Computed values

## PdSbAs (100) surface (P213)
RPBE results
DFT (RPBE) adsorption energy for H*: 0.23 eV
DFT (RPBE) adsorption energy for S*: 0.32 eV
DFT-RPBE ΔΔE_ads(H − S): -0.09 eV

## Tl2TiF6 (C2/m)
DFT-r2SCAN results
theoretical bandgap: 4.00 eV

## Hf2Ta4Rh7GeSb5Te (P1), (010) surface
DFT-r2SCAN results
remark: may be polar
surface energy per unit area: 1.67 J m-2

## FeGe (P4/mmm)
DFT-r2SCAN results
enthalpy of formation: 0.30 eV atom⁻¹

## Ag2CdO4 (100) surface (Fd-3m)
DFT-r2SCAN results
remark: perhaps lowered by a distortion
surface energy per unit area: 0.52 J m-2

## Zr2Fe3Ni (P1)
DFT-r2SCAN results
remark: the magnetic order is undecided
net spin moment: 0.92 μB/atom

## MnTi4GeO12 (100) surface (Cmmm), on: anion
r2SCAN+U results
anion-site hydrogen adsorption energy ΔE_ads: -2.85 eV

## Ca6Bi2S9 (Cmcm)
G0W0@r2SCAN (with r2SCAN's spin-orbit coupling added) results
theoretical minimum direct band gap (G0W0+SOC): 2.81 eV
theoretical energy of the minimum direct gap above E_g in G₀W₀ with SO coupling: 0.30 eV

## SiSe2 (P21/c)
DD-r2SCANH with spin-orbit coupling results
theoretical bandgap: 3.67 eV
observed: SiSe2 (phase not stated): band gap = 2.4 eV

## Cu2SiSe3 (13-1) surface (Cc)
DFT-r2SCAN results
remark: may be polar
surface energy per unit area: 0.39 J m-2

## Ba2ZnO3 (Imm2)
DFT-r2SCAN results
net spin moment: 0.00 μB/atom

## ScMn2Fe4In2Sn4 (Cmmm)
DFT-r2SCAN results
remark: the magnetic order is undecided
net spin moment: 0.00 μB/atom

## Ba3Ga3Sn2SbO14 (P321)
DFT-r2SCAN results
calculated density: 5.64 g/cm3
decomposition energy (negative if stable): 77 meV per atom
E_coh: 4.96 eV atom⁻¹

## BeGa2O4 (R-3)
DFT-r2SCAN results
cell volume per atom: 11.1 Å^3/atom

## Zn4V2O9 (11-2) surface (P21)
DFT-r2SCAN results
surface energy per unit area: 0.81 J m-2

## In5Te4Se4 (P2/m)
r2SCAN+rVV10 results
enthalpy of formation: -0.46 eV atom⁻¹

## BaSb2Te4 (R-3m)
r2SCAN+rVV10 results
enthalpy of formation: -0.60 eV atom⁻¹

## LuPaO4 (P4/mmm)
DFT-HSE06 results
cell volume per atom: 12.5 Å^3/atom

## Fe2VAl (R3m)
DFT-r2SCAN results
calculated density: 6.94 g/cm3
decomposition energy (negative if stable): 35 meV per atom
E_coh: 4.63 eV atom⁻¹

## Ta6Ni16Ga4Ge3 (I4/mmm)
DFT-r2SCAN results
bulk elastic modulus: 220 GPa

## BaSr3HfTiO8 (Amm2)
DFT-r2SCAN results
calculated density: 6.06 g/cm3
decomposition energy (negative if stable): 35 meV per atom
E_coh: 6.31 eV atom⁻¹

## BaSr2SiO5 (I4/mcm)
DFT-r2SCAN results
calculated density: 5.22 g/cm3
decomposition energy (negative if stable): 5 meV per atom
E_coh: 5.94 eV atom⁻¹

## Ra3MgAu5 (Pmmn)
DFT-r2SCAN results
net spin moment: 0.00 μB/atom

## Re9Al8Si10 (I4mm)
DFT-r2SCAN results
theoretical bandgap: 0.00 eV